First-principles data

Calculations on InAlP₂ (P-4m2) at a substitutional Cd doping level of 1.4×10²¹/cm³ (12.5% of In positions) (periodically doped ordered alloy, neutral impurities, r2SCAN cell parameters from before doping, excluding SOC) with r2SCAN (remark: not checked against measurements) yield an E_V − E_F (undoped host with the same number of holes in jellium) of 0.294 eV. With TASK on r2SCAN geometries, we obtain for GaAlAs2 (P-4m2) with Cd on 3.12% of the Ga sites (3.4×10²⁰ cm⁻³) (ordered alloy, periodic array of neutral dopants, at the undoped r2SCAN lattice, no spin-orbit coupling) (remark: not checked against measurements) an E_F depth below E_V (undoped host in the RBA, same hole density p) of 0.126 eV and an electronic density of states at E_F from the undoped band structure, held rigid with the same number of valence band holes of 4.5e+21 per eV per cm³. Calculations on GaP (F-43m) with C on 1.56% of the P sites (3.9×10²⁰ cm⁻³) (periodic array of neutral dopants, at the undoped r2SCAN lattice, no spin-orbit coupling) with LAK on r2SCAN geometries (remark: not checked against measurements) yield an ε_v − ε_F of 0.128 eV and a conduction band minimum relative to the Fermi level of 2.376 eV. With LAK on r2SCAN+rVV10 geometries, we obtain for P-doped 2H-MoSe₂ (P63/mmc) with 1% of Se sites substituted (3.2×10²⁰ cm⁻³) (bulk layered structure, periodically repeated neutral impurities, r2SCAN+rVV10 lattice of the pure host, spin-orbit coupling not included) (remark: not checked against measurements) an ε_v − ε_F of 0.139 eV and a conduction band minimum relative to the Fermi level of 1.152 eV. Calculations on SiGe (F-43m) with Be on 6.25% of the Si sites (1.5×10²¹ cm⁻³) (ordered alloy, periodic array of neutral dopants, at the undoped r2SCAN lattice, no spin-orbit coupling) with LAK on r2SCAN geometries (remark: not checked against measurements; the Fermi level is uncertain) yield an ε_v − ε_F of 0.698 eV and a conduction band minimum relative to the Fermi level of 1.677 eV. Calculations on InAlP2 (P-4m2) with Be on 12.5% of the In sites (1.4×10²¹ cm⁻³) (ordered alloy, periodic array of neutral dopants, at the undoped r2SCAN lattice, no spin-orbit coupling) with TASK on r2SCAN geometries (remark: not checked against measurements) yield an E_F depth below E_V (undoped host in the RBA, same hole density p) of 0.307 eV and an electronic density of states at E_F from the undoped band structure, held rigid with the same number of valence band holes of 9e+21 per eV per cm³. With HSE06 on r2SCAN geometries, we obtain for InSb (F-43m) with C replacing 6.25% of the Sb atoms (9.0×10²⁰ cm⁻³) (periodic impurity array (q = 0), undoped r2SCAN+rVV10 latt. params., w/o SOC) (remark: not checked against measurements; the doped cell's gap is inverted) an ε_v − ε_F of 0.273 eV and a conduction band minimum relative to the Fermi level of 0.223 eV. Calculations on gallium-doped Si₃Ge (P-4m2) containing 1.9×10²⁰ cm⁻³ of substitutional Ga_Ge (1.56% of that sublattice) (periodically doped ordered alloy, neutral impurities, r2SCAN cell parameters from before doping, excluding SOC) with r2SCAN (remark: not checked against measurements) yield an ε_v − ε_F of 0.117 eV and a conduction band minimum relative to the Fermi level of 0.643 eV.